First-principles data

HSE06 predicts that CoAsS (P213) (on the lattice of RhAsS) has a computed smallest direct gap of 2.002 eV.